First-principles data

Formula & System & Theory & Remark & ε$_{∞}$,⊥ & Extraordinary component of the high-frequency dielectric tensor, E ∥ c \\
\hline
wurtzite AlN alloyed with Y at 25% of cation sites, with Y filling contiguous (0001) planes in turn & stress-free, Al36Y12N48 cell & PBEsol & the same calculation in r2SCAN+rVV10 missed its lab check; the cell is held, and may deform if free & 5.96 & 5.46 \\
wurtzite AlN with Mg on 25% of the cation sites and Si on 25% of the cation sites & stress-free, one quasi-random Al24Mg12Si12N48 cell & HSE06 & the same calculation in r2SCAN+rVV10 missed its lab check & 4.16 & 4.31 \\
wurtzite-structure GaN with 8.33% of its cation sites occupied by Dy & stress-free, one quasi-random Ga44Dy4N48 cell & LDA & the same calculation in r2SCAN+rVV10 missed its lab check & 5.92 & 6.08 \\
wurtzite-structure AlN containing 8.33 at.% zinc and 8.33 at.% hafnium relative to total cations & (0001) film at 0% biaxial strain, one quasi-random Al40Zn4Hf4N48 cell & r2SCAN & the same calculation in r2SCAN+rVV10 missed its lab check & 4.59 & 4.87 \\